Calculated properties

molybdenite (molybdenum disulphide) (P6_3/mmc), F_{S}–C_{S} complex, 2H phase, at the experimental lattice parameters, q = -1 by DFT-r2SCAN (remark: such values missed their lab check, which had only other elements) → initial-state S 2p binding-energy shift from the perfect crystal (mean over 2 atoms 3.6 Å from the defect's centre) -0.41 eV, initial-state S 2p binding-energy shift from the perfect crystal (mean over 2 atoms 3.9 Å from the defect's centre) -0.39 eV, initial-state S 2p binding-energy shift from the perfect crystal (one atom 4.6 Å from the defect's centre) -0.18 eV, initial-state Mo 3d binding-energy shift from the perfect crystal (one atom 5.0 Å from the defect's centre) -0.42 eV
2H-tungsten disulfide (P6_3/mmc), H_{i} defect, 2H phase, at the experimental lattice parameters, q = -1 by DFT-r2SCAN (remark: such values missed their lab check, which had only other elements) → initial-state S 2p binding-energy shift from the perfect crystal (one atom 1.5 Å from the defect's centre) -0.14 eV, initial-state S 2p binding-energy shift from the perfect crystal (mean over 2 atoms 2.4 Å from the defect's centre) -0.33 eV, initial-state S 2p binding-energy shift from the perfect crystal (mean over 2 atoms 2.6 Å from the defect's centre) -0.18 eV, initial-state S 2p binding-energy shift from the perfect crystal (one atom 3.0 Å from the defect's centre) -0.18 eV, initial-state W 4f binding-energy shift from the perfect crystal (mean over 2 atoms 3.1 Å from the defect's centre) -0.47 eV, initial-state W 4f binding-energy shift from the perfect crystal (one atom 3.5 Å from the defect's centre) -0.35 eV